Calculated properties

Formula; Symmetry; System; Functional; Remark; Result
Al7BN8; Cm, monoclinic; chlorine at the nitrogen position, ordered alloy, Wyckoff position 2a, neighbors: 1 B + 3 Al, mean distance 1.83 Å; DD-RSH-CAM; this charge state isn't settled; "nearest-neighbor Cl-Al distance (charge state +2) 2.23 Å; chlorine displacement from the lattice site in the +2 charge state 0.19 Å; nearest-neighbor Cl-Al distance (charge state 0) 2.22 Å; chlorine displacement from the lattice site in the 0 charge state 0.06 Å; nearest-neighbor Cl-B distance (charge state -2) 1.78 Å; chlorine displacement from the lattice site in the -2 charge state 1.66 Å"
MgAl2O4 spinel; Fd-3m, cubic; chlorine interstitial; DD-RSH-CAM; the guest may have taken a host atom's site; "nearest-neighbor Cl-Al distance (charge state 0) 2.30 Å; nearest-neighbor Cl-Al distance (charge state -1) 2.30 Å"
α-Al2O3; R-3c, rhombohedral; chlorine at the oxygen position; HSE06 hybrid DFT; this charge state isn't settled; "nearest-neighbor Cl-Al distance (charge state +1) 2.13 Å; chlorine displacement from the lattice site in the +1 charge state 0.15 Å; nearest-neighbor Cl-Al distance (charge state -1) 2.13 Å; chlorine displacement from the lattice site in the -1 charge state 0.16 Å"
zincblende AlP; F-43m, cubic; chlorine interstitial; r2SCAN meta-GGA; -; nearest-neighbor Cl-Al distance (charge state +1) 2.17 Å
ScAl7N8; Cm, monoclinic; chlorine interstitial, ordered phase of the alloy; HSE06 hybrid DFT; the guest may have taken a host atom's site; "nearest-neighbor Cl-Al distance (charge state +3) 2.29 Å; nearest-neighbor Cl-Al distance (charge state +2) 2.30 Å"
wurtzite AlN; P63mc; Cl on N's site; HSE06 hybrid DFT; this charge state isn't settled; "nearest-neighbor Cl-Al distance (charge state +2) 2.28 Å; chlorine displacement from the lattice site in the +2 charge state 0.07 Å; nearest-neighbor Cl-Al distance (charge state 0) 2.15 Å; chlorine displacement from the lattice site in the 0 charge state 0.72 Å; nearest-neighbor Cl-Al distance (charge state -1) 2.12 Å; chlorine displacement from the lattice site in the -1 charge state 0.76 Å"
YAG (Y3Al5O12); Ia-3d, cubic; chlorine interstitial; HSE06 hybrid DFT; the guest may have taken a host atom's site; "nearest-neighbor Cl-Al distance (charge state +2) 2.33 Å; nearest-neighbor Cl-Al distance (charge state -1) 2.22 Å"
GaAl7N8; Cm, monoclinic; chlorine at the nitrogen position, ordered alloy, 4b site with 3 Al and 1 Ga nearest neighbors at an average distance of 1.90 Å; DD-RSH-CAM; -; "nearest-neighbor Cl-Al distance (charge state +2) 2.27 Å; chlorine displacement from the lattice site in the +2 charge state 0.07 Å; nearest-neighbor Cl-Al distance (charge state +1) 2.26 Å; chlorine displacement from the lattice site in the +1 charge state 0.10 Å; nearest-neighbor Cl-Al distance (charge state 0) 2.25 Å; chlorine displacement from the lattice site in the 0 charge state 0.13 Å"
InAl7N8; Cm, monoclinic; chlorine at the nitrogen position, chemically ordered alloy, 2a site, 4 Al neighbors, mean bond length 1.94 Å; DD-RSH-CAM; this charge state isn't settled; "nearest-neighbor Cl-Al distance (charge state +2) 2.34 Å; chlorine displacement from the lattice site in the +2 charge state 0.06 Å; nearest-neighbor Cl-Al distance (charge state 0) 2.31 Å; chlorine displacement from the lattice site in the 0 charge state 0.06 Å"